Computed values

Within PET-OMat-S (machine-learned potential), tetragonal Ta2Zr2GeSi (space group P4mm) (remark: without LO-TO splitting) is found to have a highest zone-center phonon of 375 cm⁻¹.
Within optB88-vdW, SnWS4 (space group Cm) is found to have a volume of 21.9 Å³ per atom.
tetragonal ScY3Ag2 (space group P4/mmm) (in the unit cell of LaY3Ag2) was studied in SG4, where its density of states within about 0.2 eV of the Fermi level equals 1.179 states/eV per atom.
Within r2SCAN meta-GGA, monoclinic Ba2N2H (space group C2/c) (remark: without LO-TO splitting) is found to have a highest zone-center phonon of 1309 cm⁻¹.
Within DFT (PBEsol), BaCdSn (space group Imm2) is found to have a longitudinal speed of sound in a polycrystal of 3.230 km/s, a transverse speed of sound in a polycrystal of 1.909 km/s and an elastic Debye temperature of 201.4 K.
Within optB88-vdW, rhombohedral ZnSb2Se (space group R3m) is found to have a formation energy of -0.24 eV per atom.
rhombohedral CsRbHCl (space group R3m) (under biaxial strain of -0.8% in the (0001) plane) was studied in evGW0@r2SCAN, where its calculated band gap equals 6.14 eV.
Within DFT (PBEsol), triclinic Ga3Al2Bi4Sb (space group P1) is found to have a density of states within about 0.4 eV of the Fermi level of 0.066 states/eV per atom, a highest zone-centre vibration of the computed cell of 287.1 cm⁻¹ and an energy of mixing from Ga3Al2Sb5 and Ga3Al2Bi5 in the C2 structure of 3.752 meV/atom.